Compound  Symmetry  System  Theory  Remark  Result
NiCu6Au  P4/mmm  -  DFT (r2SCAN)  -  abs(C_Q) for Au 21.8 MHz; highest Au NQR frequency 10.9 MHz
LaIrGe (lanthanum iridium germanide)  #62  -  DFT (r2SCAN)  -  principal EFG component V_zz at the Ir site 26.4 ×10²¹ V/m²; asymmetry parameter η of the Ir EFG tensor 0.08
Ti2MnNiPt2Ga2  #115  -  r2SCAN+SOC  -  orbital moment of Ni for a-axis magnetisation 0.017 μ_B; orbital moment of Ga for a-axis magnetisation 0.002 μ_B
La2Ni3IrSi4 (lanthanum nickel iridium silicide)  #99  -  DFT (r2SCAN)  -  principal EFG component V_zz at the Ir site -4.85 ×10²¹ V/m²; asymmetry parameter η of the Ir EFG tensor 0.00; abs(C_Q) for Ir 95.7 MHz; highest Ir NQR frequency 47.9 MHz
Ba-Sr-Ir compound BaSr6Ir  #15  -  DFT (r2SCAN)  -  abs(C_Q) for Ir 57.4 MHz; highest Ir NQR frequency 31.1 MHz
K2IrTa3O12  R-3m  193Ir Mössbauer spectrum  DFT (r2SCAN)  -  Ir Mössbauer ΔE_Q -2.41 mm/s; principal EFG component V_zz at the Ir site -15.7 ×10²¹ V/m²; asymmetry parameter η of the Ir EFG tensor 0.00
BaSrMgPd  R3m  -  r2SCAN+rVV10  -  worst-axis ρ_0λ 99.1 ×10⁻¹⁶ Ω m²
V (110)/single-layer GeS contact  -  -  r2SCAN+rVV10  the sheet didn't stay whole  interlayer distance 1.734 Å